Calculated properties

the aqueous cleavage of the Si-N bond of Si(NHSiH3)2(OH)-NHSiH3 (a cluster model of silicon nitride) by HCl, 3 further explicit waters, etchant at 1 mol/L, its parts already together, associative path
functional: ωB97M-V/SMD//B3LYP-D4
remark: this method missed its lab check; the change with temperature is unreliable; ωB97M-V's Si-N barriers are far below those from measured etch rates
free energy of activation ΔG_act (80 °C, max. rise from reactants or any prior minimum): 51.4 kJ/mol
log₁₀(k_TST/s⁻¹) per bond (80 °C, [preassociated etchant] = 1 M): 5.3

MoO(HCl)(NH)Cl* on the Mo/N-terminated β-Mo2N(001) surface
functional: rev-vdW-DF2
remark: some starts fell apart, so it may be short-lived
Mo-N bond length of the adsorbed species: 1.86 Å
N-H bond length of the adsorbed species: 1.03 Å
Mo-O bond length of the adsorbed species: 1.84 Å

baddeleyite-type HfO2, interstitial B, charge -2, spin 1/2, about C1 symmetry, nucleus: Hf with 7 O at 2.03 to 2.29 Å and 1 B at 2.55 Å, 2.55 Å from the atom with the most spin
functional: HSE06 hybrid DFT
remark: hardly checked against measurements for such a metal; this charge is never the stable one; the orbital term is left out, and may be large; the isotropic part lacks core polarization
A_iso(¹⁷⁷Hf): -4.98 MHz
dipolar ¹⁷⁷Hf hyperfine coupling constant T (A∥ = a_iso + 2T): 4.12 MHz

two-atom system of uncharged B and Ca in free space, lowest electronic state found, classical scattering by the repulsive part of the potential, B striking Ca at rest, by laboratory energy
functional: scalar-relativistic r²SCAN
remark: not checked against measurements
elastic stopping cross section at 127 eV: 84.6 eV Å²
elastic stopping cross section at 381 eV: 133 eV Å²
elastic stopping cross section at 1270 eV: 174 eV Å²
elastic stopping cross section at 3809 eV: 198 eV Å²

exchange reaction MoF5(g) + BH3(g) → MoHF4(g) + BH2F(g)
functional: r²SCAN-D4//ωB97X-D3(BJ)
remark: not checked against measurements
transition-state enthalpy at 298 K (relative to the separated reactants, doublet path, step 2 of 2): -49.3 kJ/mol

amorphous InGaZnO4 generated with a cooling rate of 270 K/ps, In atom (neighbours O at 2.04, 2.13 and 2.26 Å; nearest metal Ga at 3.26 Å; 3.55 Å from the defect) with the most spin in its sphere at an O vacancy holding one H (charge 0; as H on metal; the missing O was bonded to 2 In, 1 Ga and 1 Zn; nearest metals Ga at 1.8 Å, Zn at 1.8 Å, In at 2.3 Å, In at 3.5 Å and In at 3.6 Å)
functional: r2SCAN meta-GGA
remark: not checked against measurements; a learned potential made the glass; this method's Ga and In couplings were 30 to 70% too small in two measured radicals; the isotropic part lacks core polarization; this form is never the stable one in HSE06
isotropic hyperfine interaction with the indium-115 nucleus: 4641 MHz
principal ¹¹⁵In hyperfine coupling constant of least magnitude: 4548 MHz
principal value of A(¹¹⁵In) with the second-largest magnitude: 4551 MHz
¹¹⁵In hyperfine coupling tensor principal component (largest in magnitude): 4823 MHz

clean W(110) surface, reaction Ru(cymene)(chd) → RuC16H20* + H* + H* (in which further bonds part too; Ru(cymene)(chd) = (1,3-cyclohexadiene)(p-cymene)ruthenium), 1.13 nm² cell
functional: r²SCAN+rVV10
remark: not checked against measurements; other bonds change too
reaction energy to the adsorbed products relative to the separated reactants (annealed surface): -7.26 eV

antipolar o-ZrO2 (Pbca) with 3.12% Ba cation substitution compensated by 1.56% vacancies on the O sublattice, clamped to the polar phase's (001) plane at +3% biaxial strain, in its own lowest orientation, one quasi-random Zr31BaO63 cell
functional: DFT (PBEsol)
remark: not checked against measurements
ΔE vs. polar Pca21 film: -30.3 meV per formula unit

one added water molecule (whole or as two hydroxyls) in amorphous In-Ga-Zn oxide (In:Ga:Zn = 1:3:2), at a site beside a void where it rests at charge 0 as two hydroxyls, with O bonded to Ga at 1.89 Å, Zn at 2.00 Å, Zn at 2.28 Å, and O bonded to Ga at 1.94 Å, Zn at 1.99 Å
functional: DD-PBE0
remark: a learned potential made the glass; not checked against measurements, and a related check on crystals missed; one site in one model
E_2OH − E_molecule: -0.94 eV

FeSi-type RuSi in P2_13, cubic, H replacing Si
functional: DD-RSH-CAM
remark: an unsure finite-size correction; a charge may not be stable; a less sure level; this method missed its lab check on levels
E_ZPL (electron capture, initial charge -2): 0.28 eV
relaxation energy for electron capture in charge state -2: 0.06 eV
luminescence band maximum for radiative capture of an electron by the defect with charge -2: 0.23 eV
PL FWHM (300 K, electron capture, initial charge -2): 0.13 eV

PtAl2 in Fm-3m, cubic, hop of a host Al atom into an adjacent Al vacancy, 2.95 Å jump with fractional vector 0, 0, 0.5
functional: RPBE
remark: not checked against measurements
migration barrier: 0.92 eV

the gas-phase dissociative electron attachment e⁻ + PH(OMe) → PH⁻ + OCH3
functional: ωB97M-V//ωB97X-D3(BJ)
remark: not checked against measurements
thermochemical threshold at 0 K: 2.35 eV

gas-phase reaction Al(CH3)Cl2 → AlCl + CH3Cl
functional: CCSD(T)//PBE0-D3(BJ)
remark: the same calculation in ωB97M-V missed its lab check on main-group barriers
ΔH‡(298 K), single step: 434.9 kJ/mol

RuAl in Pm-3m, cubic, unsupported 0.84-nm-thick nanosheet with (110) faces, made, 4 atomic layers
functional: PBEsol on rescaled r²SCAN geometries
remark: functionals differ widely on its moments
Fermi-level DOS per atom: 0.862 states/(eV atom)

the gas-phase ion-pair formation e⁻ + GaH3(thf) → GaH3⁻ + THF⁺ + e⁻, thf: tetrahydrofuran
functional: ωB97M-V//ωB97X-D3(BJ)
remark: not checked against measurements
thermochemical threshold at 0 K: 9.68 eV

wurtzite AlN with 16.7% Y on the cation sublattice, the Y atoms filling neighboring basal planes in turn, stress-free, Al40Y8N48 cell
functional: r2SCAN meta-GGA
remark: not checked against measurements
unit-cell edge length a: 3.210 Å
lattice parameter c: 5.179 Å

dissociation of adsorbed CH3CHOH into adsorbed CH3COH and H on Rh(111)
functional: harmonic transition-state theory on rev-vdW-DF2
remark: this method missed its lab check on barriers
200 °C forward rate constant, log10(k/s⁻¹): 10.2
300 °C forward rate constant, log10(k/s⁻¹): 10.6
400 °C forward rate constant, log10(k/s⁻¹): 11.0
log10 of the reverse rate constant in s⁻¹ at 300 °C, per site at unit coverages: 5.5

a-In–Ga–Zn–O with cation ratio In:Ga:Zn = 3:2:1, O atom (bonded to 2 In and 2 Ga at 1.86 to 2.51 Å), defect-free, quenched sample 1
functional: LAK on r²SCAN geometries
remark: such values missed their lab check; a learned potential made the glass
NQCC C_Q for ¹⁷O: 3.51 MHz

an O vacancy with 2 N in place of 2 O beside it near the interface of amorphous SiO2 on amorphous InGaZnO4 (model 2), 1.3 Å into the amorphous InGaZnO4 from interface 2
functional: TASK
remark: one site in one model; a metastable level in HSE06; the glass itself may hold the carrier; the same calculation in HSE06 missed its lab check
(+2/+1) charge transition level above the VBM of amorphous InGaZnO4: 0.27 eV
(+1/0) charge transition level above the VBM of amorphous InGaZnO4: 0.70 eV

the gas-phase dissociative electron attachment e⁻ + TaCl(OMe) → Ta(OMe)⁻ + Cl
functional: B2GP-PLYP-D3(BJ)//ωB97X-D3(BJ)
remark: not checked against measurements; a ground state's spin is unsure
thermochemical threshold at 0 K: 5.22 eV

Si-Si bond cleavage in Si(SiH3)2(OH)-SiH3 (a cluster model of silicon) by NH3 in aqueous solution, 3 further explicit waters, etchant at 1 mol/L, direct path with no adduct
functional: LC-ωPBE-D3(BJ)/SMD//B3LYP-D4
remark: this method missed its lab check
free energy of activation ΔG_act (25 °C, max. rise from reactants or any prior minimum): 132.3 kJ/mol
log10 of the per-bond transition state theory rate in s⁻¹ at 25 °C in 1 M etchant: -10.4

gas-phase dissociative electron attachment e⁻ + SnMeCl2 → SnMeCl⁻ + Cl
functional: ωB97M-V//ωB97X-D3(BJ)
remark: not checked against measurements
thermochemical threshold at 0 K: 1.34 eV

gaseous Zr(OEt), name: ethoxozirconium
functional: ωB97M-V//ωB97X-D3(BJ)
energy of the relaxed cation relative to the cation at the neutral geometry: -0.05 eV
energy of the optimised anion relative to the vertically formed anion: -0.11 eV

amorphous In-Ga mixed oxide with a molar In-to-Ga ratio of 2:1, O atom (bonded to 2 In and 1 Ga at 1.86 to 2.13 Å) (the higher in coupling of 2 such), defect-free, quenched sample 1
functional: r2SCAN meta-GGA
remark: such values missed their lab check; a learned potential made the glass
NQCC C_Q for ¹⁷O: 5.79 MHz
quadrupole asymmetry parameter η: 0.42